Calculated properties

Task: estimate the r2SCAN+rVV10 result for O2 precursor or reactant on a fluorinated α-Al2O3(0001) surface with 15.3 bridging fluorine atoms per nm² (adsorbed without dissociation, 0.73/nm²).
Answer: net Bader charge on the adsorbate 0.00 e, vacuum level shift on adsorption 0.00 eV and magnitude of the adsorbate's Hirshfeld spin moment 1.99 μB

Task: estimate the a collision-limit estimate on ωB97M-V//PBE0-D3(BJ) result for the gas-phase reaction WOCl4(PH3) → WOCl4 + PH3 (remark: not checked against measurements; at the collision or kT/h limit).
Answer: log10 of an upper bound on the high-pressure rate constant in s⁻¹ (200 °C) 13.0

Q: What does DD-RSH-CAM give for interstitial Cu in Pb2ZrTiO6 (R3m) (remark: a lower state may be missing; less sure for a partly filled d or f shell; a charge may not be stable; this method missed its lab check)?
A: The transition level above valence band (+3/+2) is 0.03 eV and the transition level below conduction band (+3/+2) is 4.35 eV.

Q: What does ωB97M-V/SMD//B3LYP-D4 with 12 explicit outer waters give for the uncharged aqueous species [Cu(H2PO4)(H2O)2] (T-shaped, singlet, ligand bound by 1 phosphoryl O, protonated at phosphoryl O ×2; ligand, in any protonation state: phosphate)?
A: The total intrinsic atomic orbital charge on the outer waters is 0.13 e.

Task: estimate the r2SCAN+rVV10//rev-vdW-DF2 result for the surface reaction cyclo[C(CH2CH3)(O)CHCHCHCH](ads) → EtCp(ads) + O(ads) on Ru(10-15) (remark: the same calculation in rev-vdW-DF2 missed its lab check).
Answer: activation barrier from the adsorbed reactant 0.19 eV

Task: estimate the HSE06-D3(BJ)//r2SCAN+rVV10 with a CCSD(T) cluster correction result for the etch step (*O)3SiCl + HF(g) + NH3(g) → (*O)3SiF + HCl(g) + NH3(g) (HF replacing Cl, with NH3 as the proton's relay) on (101) surface of α-cristobalite SiO2 with 4.9 chlorine atoms per square nanometer (cell area 1.63 nm²) (remark: not checked against measurements).
Answer: co-adsorption energy of both molecules before reaction (negative if bound) -0.82 eV and reaction energy (from the separated reactants to the separated products) -0.53 eV

Task: estimate the r2SCAN + a Boltzmann-Landauer line model result for a polycrystalline CsCl-prototype IrAl wire with a 1-nm nonconductive liner (trench twice as deep as wide, 295 K, diffuse walls, grain length a third of the conductor's width) (remark: not checked against measurements; some of the line model's inputs missed their lab checks; the functionals differ widely on the bulk resistivity; the grain boundaries' resistance may not be converged).
Answer: resistance per length (12 nm wide trench) 11900 Ω/μm

Q: What does PBE0-D3(BJ)//ωB97X-D3(BJ) give for the gas-phase dissociative electron attachment e⁻ + Nb(NtBu)Br2 → Nb(NtBu)Br⁻ + Br (remark: not checked against measurements)?
A: The thermochemical threshold energy at 0 K is 2.77 eV.

Q: What does PBE0-D3(BJ)/SMD//B3LYP-D4 give for Si–O bond cleavage in the low-k organosilicate cluster model Si(OSiH3)2(CH3)–OSiH3 by HF2⁻ with NH4⁺ in aqueous solution (3 more waters included explicitly, 1 mol dm⁻³ etchant with its components already associated, proceeds associatively) (remark: this method missed its lab check; the change with temperature is unreliable)?
A: The log10 of the Eyring rate per bond in s⁻¹ (80 °C, 1 mol/L of preassociated etchant) is 0.6.

Task: estimate the ωB97M-V//ωB97X-D3(BJ) result for the gas-phase reaction e + Ge(SH)3 → SH⁺ + Ge(SH)2 + 2e (remark: not checked against measurements).
Answer: thermochemical threshold energy at 0 K 11.67 eV

Task: estimate the rev-vdW-DF2 result for OSiO adsorbed on Si-terminated C54-TiSi2(111) (remark: this method missed its lab check).
Answer: formation energy (against H2O(g), SiH4(g) and H2(g)) -2.21 eV

Task: estimate the PBEsol ΔSCF on r2SCAN geometries result for Nb on Ga's site in wurtzite GaN (P63mc) (charge +2, atom: Ga with 4 N at 1.92 to 2.03 Å, 3.3 Å from the defect) (remark: such values missed their lab check, which had only other elements).
Answer: core-level Ga 2p binding-energy shift (relative to the perfect crystal) 0.91 eV

Task: estimate the rev-vdW-DF2 result for the band of the bend of OH bonded to two Zr (the higher in wavenumber of 2 such; 2 modes per cell) at the reacting site after the step O-H* + HfCl4 → O-HfCl3* + HCl on hydroxylated m-ZrO2(-111) (4.5 μ-OH per nm²) (1.3 nm² surface cell) (remark: not checked against measurements; the product may have lower forms).
Answer: infrared intensity (per cell, field normal to the surface) 3.8 km/mol

Q: What does r2SCAN give for H interstitial in amorphous In-Ga-Zn-O (In:Ga:Zn = 2:1:2) (remark: a learned potential made the glass; not checked against measurements; in r2SCAN it would probably ionise first at some sites)?
A: The standard deviation over sites of the lowest single-hop barrier (charge -1, H moves among the metals) is 0.30 eV.

Task: estimate the HSE06 result for N occupying the oxygen site in amorphous 1:3:2 In-Ga-Zn oxide (at an O position whose bonds measured 1.82 and 1.83 Å to Ga and 1.99 Å to Zn before the defect was introduced) (remark: a learned potential made the glass; not checked against measurements, and a related check on crystals missed; one site in one model).
Answer: reaction energy of filling the O vacancy (negative if favourable) (from ½N2, charge 0 when empty and -1 when filled, Fermi level at the conduction band minimum) -0.13 eV and reaction energy of filling the O vacancy (negative if favourable) (from ½N2, charge +2 when empty and -1 when filled, Fermi level at the conduction band minimum) -1.99 eV

Task: estimate the scalar-relativistic r2SCAN result for a pair of neutral In and Re atoms in vacuum (lowest-energy electronic solution found, classical scattering integral over the repulsive part of the pair potential, Re impact on In at rest, energy as E_lab) (remark: not checked against measurements).
Answer: nuclear stopping cross section (at 262 eV) 686 eV Å², nuclear stopping cross section (at 787 eV) 1320 eV Å², nuclear stopping cross section (at 2622 eV) 2550 eV Å² and nuclear stopping cross section (at 7865 eV) 4330 eV Å²